Calculated properties

| Formula | Space group | Case | Theory | e²Qq/h of ¹¹⁵In [MHz] | N↑ − N↓ in the atom's Voronoi cell [electrons] |
|---|---|---|---|---|---|
| bixbyite indium oxide | Ia-3, no. 206 | iridium substitutional on indium, charge +1, spin 1/2, on the In site with 6 O at a mean 2.18 Å, about Ci symmetry, nucleus: In with 6 O at 2.13 to 2.26 Å, 3.35 Å from the atom with the most spin, mean of 2 alike | DD-PBE0 on HSE06 geometries | 155 | -0.001 |
| InGaZnO4 | P2/m | W on Ga's site, Ga and Zn ordered in rows, charge +1, spin 1, about Cs symmetry, nucleus: In with 6 O at 2.14 to 2.23 Å, 3.69 Å from the atom with the most spin, mean of 2 alike | r2SCAN on HSE06 geometries | 145 | 0.009 |